DFT results

Calculations on Co8Ni3 (C2/m) with PBEsol yield a formation energy of 0.0 eV per atom.
With vdW-DF-C09, we obtain for ilmenite-type MgSnO3 (R-3) a formation energy of -2.3 eV per atom.
With PET-OMat-S (machine-learned potential), we obtain for V$_{5}$GaAl$_{2}$ (I4/mmm) a formation energy of -0.2 eV per atom.
Calculations on Zn3HgBeTe5 (Imm2, No. 44) with PBEsol yield a formation energy of -0.3 eV per atom.
With mBEEF, we obtain for ScZrSe$_{3}$ (P$\bar{6}$c2) a formation energy of -1.6 eV per atom.
Calculations on Y$_{5}$Ta$_{2}$O$_{12}$ (C2/m) with PBEsol yield a formation energy of -3.5 eV per atom.
Calculations on MgBeSn$_{2}$As$_{4}$ (I$\bar{4}$) with PBEsol yield a formation energy of -0.2 eV per atom.
With LAK, we obtain for a 2D form of BiSbSe$_{2}$Te (P2$_{1}$/m) (1-layer) (remark: doubtful: it includes the strain energy of another functional's geometry) a formation energy of -0.1 eV per atom.
Calculations on YNbN$_{2}$ (Pnma) with OFR2 (remark: doubtful: it includes the strain energy of another functional's geometry) yield a formation energy of -1.7 eV per atom.
Calculations on LaRh$_{2}$P$_{2}$ (P4/nmm) with rVV10 (remark: doubtful: it includes the strain energy of another functional's geometry) yield a formation energy of -1.0 eV per atom.
Calculations on Cs$_{3}$HSe$_{2}$O$_{8}$ phase III with MACE-MPA-0 (machine-learned potential) yield a formation energy of -1.4 eV per atom.
Calculations on FeNiZn2 (P4/mmm) with PBEsol yield a formation energy of -0.1 eV per atom.